Calculated properties

## adsorbate-free α-Al₂O₃(11̄02), ordered monolayer of the amine C6H7N (R-NH2 → RNH2*, R = phenyl), 2.74 molecules per nm², 2 per cell
optB88-vdW on rev-vdW-DF2 geometries results
remark: this kind of calculation missed its lab check; such changes were mostly too negative
change in work function on coating (the step in the vacuum level, with no band bending): -1.54 eV

## hydroxylated rutile SnO2(110), with 4.7 terminal OH and 4.7 bridging OH per nm², ordered monolayer of the silanetriol C4H12O3Si (O-H* + R-Si(OH)3 → O-Si(OH)2R* + H2O, R = butyl), 4.66 molecules per nm², 2 per cell
r²SCAN+rVV10 on rev-vdW-DF2 geometries results
remark: this kind of calculation missed its lab check; sensitive to the slab's thickness; such changes were mostly too negative; the silanes aren't cross-linked; includes a rearrangement of the surface
change in work function on coating (the step in the vacuum level, with no band bending): 0.16 eV

## bare Ga₂O₃(010) in its β phase, ordered monolayer of the thiol C8H18S (R-SH → RS* + H*, R = octyl, H* on a surface anion), 4.37 molecules per nm², 3 per cell
r²SCAN+rVV10 on rev-vdW-DF2 geometries results
remark: this kind of calculation missed its lab check; such changes were mostly too negative
change in work function on coating (the step in the vacuum level, with no band bending): -1.39 eV

## clean (001) surface of monoclinic ZrO₂, ordered monolayer of the thiol C18H38S (R-SH → RS* + H*, R = octadecyl, H* on a surface anion), 2.48 molecules per nm², 2 per cell
rev-vdW-DF2 results
remark: this kind of calculation missed its lab check; such changes were mostly too negative; the surface may rebuild to a lower form; includes a rearrangement of the surface
change in work function on coating (the step in the vacuum level, with no band bending): -0.59 eV

## clean Al(111), ordered monolayer of the carboxylic acid C7HF5O2 (R-COOH → RCOO* + ½ H2, R = pentafluorophenyl), 3.63 molecules per nm², 2 per cell
BEEF-vdW on rev-vdW-DF2 geometries results
remark: this kind of calculation missed its lab check; such changes were mostly too negative; a thicker slab binds a little more weakly
change in work function on coating: 0.21 eV

## clean Au(111), ordered monolayer of the phosphonic acid C11H25O3P (R-PO(OH)2 → RPO3H* + ½ H2, R = undecyl), 4.58 molecules per nm², 1 per cell
rev-vdW-DF2 results
remark: this kind of calculation missed its lab check; such changes were mostly too negative; without the herringbone reconstruction
change in work function on coating: -1.13 eV

## bare Rh(111), ordered monolayer of the carboxylic acid C3H6O2 (R-COOH → RCOO* + ½ H2, R = ethyl), 4.02 molecules per nm², 1 per cell
r²SCAN+rVV10 on rev-vdW-DF2 geometries results
remark: this kind of calculation missed its lab check; such changes were mostly too negative
change in work function on coating: -1.51 eV

## bare Ta(110), ordered monolayer of the phosphonic acid C7H9O3P (R-PO(OH)2 → RPO3H* + ½ H2, R = benzyl), 5.21 molecules per nm², 2 per cell
BEEF-vdW on rev-vdW-DF2 geometries results
remark: this kind of calculation missed its lab check; such changes were mostly too negative
change in work function on coating: -2.49 eV

## bare ZrN(100), ordered monolayer of the phosphonic acid C12H27O3P (R-PO(OH)2 → RPO3H* + ½ H2, R = dodecyl), 3.18 molecules per nm², 1 per cell
BEEF-vdW on rev-vdW-DF2 geometries results
remark: this kind of calculation missed its lab check; such changes were mostly too negative
change in work function on coating: 0.25 eV

## Si(111), with one OH on each top Si atom, ordered monolayer of the aminosilane C10H17NSi (O-H* + R-SiMe2(NMe2) → O-SiMe2R* + HNMe2, R = phenyl), 2.23 molecules per nm², 2 per cell
BEEF-vdW on rev-vdW-DF2 geometries results
remark: this kind of calculation missed its lab check; such changes were mostly too negative
change in work function on coating (the step in the vacuum level, with no band bending): -0.36 eV

## bare RuO2(110), ordered monolayer of the carboxylic acid C7H6O2 (R-COOH → RCOO* + H*, R = phenyl, H* on a surface anion), 3.4 molecules per nm², 2 per cell
r²SCAN+rVV10 on rev-vdW-DF2 geometries results
remark: this kind of calculation missed its lab check; r2SCAN+rVV10's magnetism here may be an artefact; such changes were mostly too negative; without spin, though the layer may be magnetic
change in work function on coating: -1.01 eV

## clean GaN(101̄0) surface, ordered monolayer of the thiol C7H8S (R-SH → RS* + H*, R = benzyl, H* on a surface anion), 4.06 molecules per nm², 2 per cell
optB88-vdW on rev-vdW-DF2 geometries results
remark: this kind of calculation missed its lab check; such changes were mostly too negative
change in work function on coating (the step in the vacuum level, with no band bending): -0.89 eV

## clean Pd(111), ordered monolayer of the carboxylic acid C19H38O2 (R-COOH → RCOO* + ½ H2, R = octadecyl), 4.36 molecules per nm², 2 per cell
optB88-vdW on rev-vdW-DF2 geometries results
remark: this kind of calculation missed its lab check; r2SCAN+rVV10's magnetism here may be an artefact; such changes were mostly too negative; noisy by about 0.05 eV
change in work function on coating: -1.14 eV

## clean AlN(101̄0) surface, ordered monolayer of the phosphonic acid C11H25O3P (R-PO(OH)2 → RPO3H* + H*, R = undecyl, H* on a surface anion), 2.59 molecules per nm², 2 per cell
BEEF-vdW on rev-vdW-DF2 geometries results
remark: this kind of calculation missed its lab check; such changes were mostly too negative; protons moved, so the layer isn't quite the equation's product
change in work function on coating (the step in the vacuum level, with no band bending): 1.80 eV

## clean Pt(111), ordered monolayer of the alkyne C20H38 (R-C≡CH → RCC* + ½ H2, R = octadecyl), 4.28 molecules per nm², 2 per cell
rev-vdW-DF2 results
remark: this kind of calculation missed its lab check; such changes were mostly too negative; includes a rearrangement of the surface
change in work function on coating: -2.17 eV

## bare tetragonal SrTiO3(001), SrO-ended, ordered monolayer of the amine C18H39N (R-NH2 → RNH2*, R = octadecyl), 4.95 molecules per nm², 3 per cell
r²SCAN+rVV10 on rev-vdW-DF2 geometries results
remark: this kind of calculation missed its lab check; such changes were mostly too negative
change in work function on coating (the step in the vacuum level, with no band bending): -0.45 eV

## bare wurtzite ZnO(10-10), ordered monolayer of the carboxylic acid C9H18O2 (R-COOH → RCOO* + H*, R = octyl, H* on a surface anion), 3.98 molecules per nm², 2 per cell
r²SCAN+rVV10 on rev-vdW-DF2 geometries results
remark: this kind of calculation missed its lab check; such changes were mostly too negative
change in work function on coating (the step in the vacuum level, with no band bending): -0.62 eV

## clean Ag(111), ordered monolayer of the phosphonic acid C12H24F3O3P (R-PO(OH)2 → RPO3H* + ½ H2, R = 12,12,12-trifluorododecyl), 3.97 molecules per nm², 2 per cell
rev-vdW-DF2 results
remark: this kind of calculation missed its lab check; such changes were mostly too negative
change in work function on coating: 0.63 eV

## clean MgO(100) surface, ordered monolayer of the sulfonic acid C8H18O3S (R-SO3H → RSO3* + H*, R = octyl, H* on a surface anion), 4.55 molecules per nm², 2 per cell
r²SCAN+rVV10 on rev-vdW-DF2 geometries results
remark: this kind of calculation missed its lab check; such changes were mostly too negative
change in work function on coating (the step in the vacuum level, with no band bending): 1.45 eV

## bare NiAl(110), ordered monolayer of the carboxylic acid C12H22O2 (R-COOH → RCOO* + ½ H2, R = undec-10-enyl), 3.46 molecules per nm², 2 per cell
r²SCAN+rVV10 on rev-vdW-DF2 geometries results
remark: this kind of calculation missed its lab check; such changes were mostly too negative
change in work function on coating: -1.50 eV

## clean Re(0001), ordered monolayer of the amine C12H27N (R-NH2 → RNH2*, R = dodecyl), 4.36 molecules per nm², 2 per cell
rev-vdW-DF2 results
remark: this kind of calculation missed its lab check; such changes were mostly too negative
change in work function on coating: -2.85 eV